PbSi₅C₃Ge₃ (space group P3m1, trigonal), +2.25% strain applied along the [11̄00] axis
functional: DFT (PBEsol)
mean transverse strain: -0.490 %

alumotantite (aluminum orthotantalate), -2% strain applied along the [010] axis
functional: HSE06@PBE
calculated band gap: 5.27 eV

SnInTa₂S₄ (space group P6̄m2, hexagonal), +0.75% strain applied along the [0001] axis
functional: PET-OMat-S (machine-learned potential)
energy relative to the unstrained cell: 0.462 meV/atom
uniaxial stress, positive in tension: 0.891 GPa

TiHfN₂ (space group P3̄m1, trigonal)
functional: r2SCAN meta-GGA
density of states at the Fermi level: 0.365 states/eV per atom
mean Fermi velocity: 4.362 10⁵ m/s

PtNi3Ge2Si2 (space group Pm), +2% uniaxial strain along [001]
functional: MACE-MPA-0 (machine-learned potential)
volume: 13.8 Å³/atom

MoWSTe₃ (space group P3m1, trigonal), (0001)-plane biaxial strain: -1%
functional: rev-vdW-DF2
calculated band gap: 0.39 eV

Ga6AlP3As4 (space group R3m)
functional: PET-OMat-S (machine-learned potential)
lowest optical phonon at the zone centre (negative if imaginary): 36.28 cm⁻¹

Zn₄MgS₅ (space group R3m, rhombohedral), (0001)-plane biaxial strain: -3%
functional: PBE+D3
mean electron mass: 0.20 m_e